Calculated properties

[r2SCAN on HSE06 geometries] hafnium(IV) oxide (Pca21), Al_Hf-Vac_O complex, charge 0, spin 1/2, on the O site with 4 Hf at a mean 2.18 Å, about C1 symmetry, nucleus: Hf with 6 O at 2.03 to 2.25 Å, 3.42 Å from the atom with the most spin (remark: hardly checked against measurements for such a metal; the electron may be partly the host's own; the orbital term is left out, and may be large; the isotropic part lacks core polarization): isotropic hyperfine coupling constant of ¹⁷⁷Hf = 22.1 MHz, axial part (A∥ − A_iso)/2 of the ¹⁷⁷Hf hyperfine tensor = 6.75 MHz
[r2SCAN on HSE06 geometries] hafnon (hafnium(IV) silicate), Zn_Hf, charge -1, spin 1/2, about Cs symmetry, nucleus: Hf with 8 O at 2.08 to 2.30 Å, 2.16 Å from the atom with the most spin (remark: this charge is never the stable one; the isotropic part lacks core polarization): isotropic hyperfine coupling constant of ¹⁷⁷Hf = -14.2 MHz, axial part (A∥ − A_iso)/2 of the ¹⁷⁷Hf hyperfine tensor = -0.44 MHz
[DD-PBE0 on HSE06 geometries] bixbyite diindium trioxide, Hf_In-Mg_In complex, charge +1, spin 1/2, on the In site with 6 O at a mean 2.18 Å and the In site with 6 O at a mean 2.19 Å, about C1 symmetry, nucleus: Hf with 6 O at 2.04 to 2.18 Å, part of the defect, 4.98 Å from the atom with the most spin (remark: the isotropic part lacks core polarization): isotropic hyperfine coupling constant of ¹⁷⁷Hf = 0.00 MHz, axial part (A∥ − A_iso)/2 of the ¹⁷⁷Hf hyperfine tensor = 0.07 MHz
[r2SCAN on HSE06 geometries] hafnium zirconate (Pc), La_Zr-H_i complex, polar orthorhombic phase, Hf and Zr in alternate (001) planes, charge +1, spin 1/2, about C1 symmetry, nucleus: Hf with 7 O at 2.02 to 2.34 Å, 2.08 Å from the atom with the most spin (remark: a lower, rearranged state exists; the isotropic part lacks core polarization): isotropic hyperfine coupling constant of ¹⁷⁷Hf = -20.8 MHz, axial part (A∥ − A_iso)/2 of the ¹⁷⁷Hf hyperfine tensor = -0.86 MHz
[DD-PBE0 on HSE06 geometries] wurtzite aluminium nitride (P63mc), Hf_Al, charge 0, spin 1/2, about Cs symmetry, nucleus: Hf with 5 N at 2.02 to 2.94 Å, part of the defect and with the most spin (remark: hardly checked against measurements for such a metal; the orbital term is left out, and may be large; the isotropic part lacks core polarization): isotropic hyperfine coupling constant of ¹⁷⁷Hf = 116 MHz, axial part (A∥ − A_iso)/2 of the ¹⁷⁷Hf hyperfine tensor = 25.4 MHz